At the SCAN+rVV10 level, Ag₄OSe (#99) (remark: doubtful) shows a hole conductivity effective mass (directional harmonic mean) of 0.469 mₑ.